DFT results

When the dissociation of adsorbed IrF6 into adsorbed IrF5 and F on CO-precovered Ir(211) (7.3 CO per nm²) (simulation cell of 1.09 nm² in the surface plane) is calculated with r2SCAN+rVV10//rev-vdW-DF2 (remark: the same calculation in rev-vdW-DF2 missed its lab check on clean surfaces' barriers; the layer has a lower arrangement that the search missed; the barrier may be too high, as the path starts above the reactants' lowest state; the layer rearranges into a higher form than its reference, and a lower one may exist; it binds differently on the clean surface), the transition-state energy relative to that on the clean surface, both referenced to the gas phase is 1.13 eV. We ran RPBE//rev-vdW-DF2 on the reaction Ru(Me-amd)2(CO)2* → Ru(Me-amd)(CO)2* + Me-amd* on Ru(0001) precovered with 5.0 CH3 per nm² (1.59 nm² cell, Me-amd: N,N'-dimethylacetamidinate) (remark: the clean surface was searched harder than the layer; DFT didn't follow the whole path; it binds differently on the clean surface) and found that its transition-state energy relative to that on the clean surface, both referenced to the gas phase is 3.01 eV. We ran rev-vdW-DF2 on the SiH2Cl2* → SiHCl2* + H* step on PtSi(011) with Si termination, axes b < a < c, and 5.1 F per nm² preadsorbed (simulation cell of 1.58 nm² in the surface plane) (remark: this method missed its lab check on clean surfaces' barriers; it binds differently on the clean surface) and found that its transition-state energy relative to that on the clean surface, both referenced to the gas phase is 0.17 eV. We ran optB88-vdW//rev-vdW-DF2 on H2* → 2 H* on acac-precovered Mo(110) (1.7 acac/nm²) (1.75 nm² cell, acac: acetylacetonate) (remark: the same calculation in rev-vdW-DF2 missed its lab check on clean surfaces' barriers; the search may have missed a lower arrangement of the layer; the clean surface's cell may differ in width) and found that its transition-state energy relative to that on the clean surface, both referenced to the gas phase is 0.03 eV. We ran optB88-vdW//rev-vdW-DF2 on the reaction Rh(acac)(cod)* → Rh(cyclo[CH2CH2CHCHCH2CHCHCH])(acac)* + H* on Rh(211) precovered with 11.2 B per nm² (1.78 nm² cell, acac: acetylacetonate, cod: 1,5-cyclooctadiene) (remark: the same calculation in rev-vdW-DF2 missed its lab check on clean surfaces' barriers; the barrier may be far too high, as the path may not begin at the reactant's lowest pose; the clean surface was searched harder than the layer; it binds differently on the clean surface) and found that its transition-state energy relative to that on the clean surface, both referenced to the gas phase is 0.95 eV. We ran r2SCAN+rVV10//rev-vdW-DF2 on the reaction NiCp2* → Ni(Cp)* + (Cp)* on Ni/Si-terminated NiSi(111) precovered with 5.2 Cl per nm² (simulation cell of 1.54 nm² in the surface plane) (remark: the same calculation in rev-vdW-DF2 missed its lab check on clean surfaces' barriers; the layer rearranges into a higher form than its reference, and a lower one may exist; the search may have missed a lower arrangement of the layer; DFT didn't follow the whole path; the clean surface's value is doubtful) and found that its transition-state energy relative to that on the clean surface, both referenced to the gas phase is 0.86 eV. When SiH3N(CH3)2(ads) → N(CH3)2(ads) + SiH3(ads) on Si-terminated WSi2(112) (tetragonal phase) precovered with 4.8×10¹⁴ CH3 per cm² (simulation cell of 1.24 nm² in the surface plane) is calculated with rev-vdW-DF2 (remark: this method missed its lab check on clean surfaces' barriers; the layer rearranges into a higher form than its reference, and a lower one may exist; it binds differently on the clean surface), the transition-state energy relative to that on the clean surface, both referenced to the gas phase is 1.44 eV.